DFT results

CsAgSiAs2 (C2/m), neutral Ag vacancy, 30-atom cell by MS0 (remark: doubtful: the moment doesn't fit the electron count, so bands are partly filled on this k-mesh) => total spin magnetic moment of the cell 0.668 μ_B, largest local magnetic moment (spin contribution) 0.112 μ_B
InGa$_{5}$P$_{6}$ (Pm), V$_\text{Ga}^{×}$ (site 2 of 5), cell size N$_{atoms}$ = 24 by DFT (r2SCAN) (remark: doubtful: the moment doesn't fit the electron count, so bands are partly filled on this k-mesh) => total spin magnetic moment of the cell 1.469 μ_B, largest local magnetic moment (spin contribution) 0.282 μ_B
YCoF5 (C2/c), S substituting for F (2-fold site), 1 in 20 by DFT (r2SCAN) => total spin magnetic moment of the cell 13 μ_B, largest local magnetic moment (spin contribution) 2.750 μ_B
KCa$_{2}$O$_{6}$I (R3), Sr$_\text{K}$, 1 of 4 replaced by hybrid DFT (HSE06) (remark: doubtful) => total spin magnetic moment of the cell 0.000 μ_B, largest local magnetic moment (spin contribution) 0.000 μ_B
Sr$_{3}$Lu$_{4}$O$_{9}$ (R3), Zr$_\text{Lu}$ (site 3 of 4), 1 of 8 replaced by WC (remark: doubtful) => total spin magnetic moment of the cell 0.000 μ_B, largest local magnetic moment (spin contribution) 0.000 μ_B
Cu$_{2}$ZnSiS$_{3}$Se (Cm), Co$_\text{Cu}$, 1 of 8 replaced by DFT (r2SCAN) => total spin magnetic moment of the cell 2 μ_B, largest local magnetic moment (spin contribution) 1.762 μ_B
Rh$_{5}$Ni$_{2}$ (I4/mmm), V$_\text{Rh}^{×}$ (site 3 of 3), cell size N$_{atoms}$ = 35 by optPBE-vdW (remark: doubtful) => total spin magnetic moment of the cell 5.258 μ_B
Ta$_{3}$MnSe$_{8}$ (Imm2), Bi$_\text{Se}$ (site 4 of 4), 1 of 16 replaced by HSEsol (remark: not the ground state) => total spin magnetic moment of the cell 6.783 μ_B, largest local magnetic moment (spin contribution) 3.862 μ_B
PdNiF$_{6}$ (R-3), Pt$_\text{Ni}$, 1 of 4 replaced by PBEsol+SOC => total spin magnetic moment of the cell 4.005 μ_B, largest local magnetic moment (spin contribution) 1.575 μ_B, maximum on-site orbital magnetic moment (absolute value) 0.123 μ_B
YPt$_{2}$Ni$_{3}$ (P6/mmm), Ni$_\text{Pt}^{×}$, cell size N$_{atoms}$ = 36 by DFT (r2SCAN) (remark: doubtful) => total spin magnetic moment of the cell 11.55 μ_B
beta-cristobalite SiO$_{2}$ (I-42d), Ir$_\text{Si}$, 25% Ir doping by mBJ => total spin magnetic moment of the cell 1 μ_B, largest local magnetic moment (spin contribution) 0.735 μ_B
Ta$_{2}$VO$_{6}$ (C2/m), v$_\text{O}^{×}$ (next to 1 Ta), cell size N$_{atoms}$ = 36 by DFT (r2SCAN) => total spin magnetic moment of the cell 12 μ_B, largest local magnetic moment (spin contribution) 2.372 μ_B
Ra$_{2}$LuSbO$_{6}$ (Fm-3m), Lu$_\text{i}^{×}$, cell size N$_{atoms}$ = 30 by hybrid DFT (HSE06) (remark: doubtful) => total spin magnetic moment of the cell 1 μ_B
InS (Pnnm), Mn substituting for In, 1 in 16 by DFT (PBEsol) (remark: doubtful: it relaxed to a cell whose proportions differ from the given one's by over 8%) => total spin magnetic moment of the cell 4 μ_B, largest local magnetic moment (spin contribution) 3.657 μ_B
tetragonal SrMoO$_{4}$, As$_\text{Mo}$, 1 of 4 replaced by DFT (r2SCAN) => total spin magnetic moment of the cell 1 μ_B, largest local magnetic moment (spin contribution) 0.190 μ_B
GeS$_{2}$O$_{8}$ (C2/m), F$_\text{O}$ (site 2 of 3), 1 of 24 replaced by rVV10 => total spin magnetic moment of the cell 1 μ_B, largest local magnetic moment (spin contribution) 0.230 μ_B
Mg$_{2}$SeTe (R3m), Bi$_\text{Se}$, 1 of 16 replaced by DFT (PBEsol) => total spin magnetic moment of the cell 1 μ_B, largest local magnetic moment (spin contribution) 0.295 μ_B
tetragonal SrHfO3 (I4/mcm), Ta substituting for Sr, 1 in 8 by vdW-DF-C09 => total spin magnetic moment of the cell 3 μ_B, largest local magnetic moment (spin contribution) 2.071 μ_B
CrMnO$_{4}$ (Cmcm), Fe$_\text{Cr}$, 1 of 6 replaced by DFT (LDA) (remark: not the ground state) => total spin magnetic moment of the cell 31.92 μ_B, largest local magnetic moment (spin contribution) 4.057 μ_B
Mn$_{2}$GeI$_{6}$, V$_\text{Mn}^{×}$ in a sheet, cell size N$_{atoms}$ = 36 by DFT (PBEsol) (remark: not the ground state) => total spin magnetic moment of the cell 33 μ_B, largest local magnetic moment (spin contribution) 4.385 μ_B
CaMgAsO4F (C2/c), P substituting for O (3-fold site), 6.25% P by DFT (r2SCAN) => total spin magnetic moment of the cell 1 μ_B, largest local magnetic moment (spin contribution) 0.405 μ_B
V$_{2}$Si$_{2}$O$_{7}$ (Fd-3m), F$_\text{O}$ (next to 4 V), 1 of 28 replaced by hybrid DFT (HSE06) => total spin magnetic moment of the cell 17 μ_B, largest local magnetic moment (spin contribution) 1.849 μ_B
gamma-GaSe (R3m), Zr$_\text{Ga}$ (site 1 of 2), 1 of 14 replaced by DFT (LDA) => total spin magnetic moment of the cell 1 μ_B, largest local magnetic moment (spin contribution) 0.402 μ_B
CoPt$_{6}$Sn (P4/mmm), Co$_\text{Sn}^{×}$, cell size N$_{atoms}$ = 32 by DFT (PBEsol) (remark: doubtful) => total spin magnetic moment of the cell 3.149 μ_B